{"compound": "AgHg2Te2I", "space_group": "Cm, monoclinic", "method": "HSE06+D3", "calculated least direct gap [eV]": 0.66, "density [g/cm³]": 7.30, "energy above competing phases [meV/atom]": 32}
{"compound": "matlockite-type BaIF", "system": "temperature: 300", "method": "DFT-r2SCAN", "lattice thermal conductivity in its best direction at 300 K by the Boltzmann equation in r2SCAN [W/(m K)]": 1.96, "lattice thermal conductivity in its worst direction at 300 K by the Boltzmann equation in r2SCAN [W/(m K)]": 1.05, "ratio of the best direction's lattice thermal conductivity to the worst's at 300 K by the Boltzmann equation in r2SCAN": 1.87, "mean lattice thermal conductivity with one isotope of each element at 300 K by the Boltzmann equation in r2SCAN [W/(m K)]": 1.65, "mean width of the phonons, as a share of their frequency, at 300 K by the Boltzmann equation in r2SCAN [%]": 3.8, "share of the lattice thermal conductivity that is tunnelling between modes at 300 K by the Boltzmann equation in r2SCAN [%]": 6}
{"compound": "V3OBr6", "space_group": "C2/m, monoclinic", "method": "r²SCAN+rVV10", "density [g/cm³]": 4.50, "energy above competing phases [meV/atom]": 4, "cohesive energy [eV/atom]": 4.12}
{"compound": "SrLu2S4", "space_group": "Pnma, orthorhombic", "method": "DFT-r2SCAN", "net magnetic moment [μB/atom]": 0.0}